First-principles data

rev-vdW-DF2//r2SCAN+rVV10 predicts that the etch step (*Ge)(*GeF)2GeF + NH3(g) → (*Ge)(*GeF)2Ge(NH2) + HF(g) (NH3 replacing F) on Ge(110), with one F on each top Ge atom (1.36 nm² cell) (remark: not checked against measurements) has an adsorption energy E_ads prior to reaction, with negative values for exothermic adsorption of -0.92 eV, a reaction energy from the separated reactants to the separated products of 0.15 eV, an energy of the separated products relative to the separated reactants, at the most favourable site found of 0.05 eV, an energy of the adsorbed product state with respect to the separated reactants of -0.26 eV and an energy change on desorption of the gaseous product of 0.41 eV.

r2SCAN+rVV10 gives the reaction O-InMe2* + OH → O-InMe(OH)* + Me (ligand's substitution by a radical; following O-H* + InMe3 → O-InMe2* + CH4; the grafted In is bonded to one O and one OH of the surface) on OH-terminated α-cristobalite SiO2(101) with 4.9 OH nm⁻² as single silanols (simulation box cross-sectional area: 1.63 nm2) (remark: not checked against measurements; an electron probably moves, or a bond changes, on adsorption; the surface has already gained unpaired spins) a binding energy of the reactant to the surface (negative if bound) of -1.56 eV.

HSE06-D3(BJ)//r2SCAN+rVV10 gives the etch step I2(g) → I (held as an anion, near the surface but with no covalent bond to it) + I (on a further Si), with the surface's Si-Si parted, and Si-H formed (the first reaction of I2 near the Si-Si back bond of (*Si)SiI3; once the site has reacted with 2 HI) on (2×1)-reconstructed Si(100) surface with each dimer atom capped by a single H (simulation box with 1.18 nm² in-plane area) (remark: not checked against measurements) an adsorption energy ΔE_ads of the unreacted species (more negative = more strongly bound) of -0.67 eV and a ΔE (separated reactants → product) of -0.20 eV.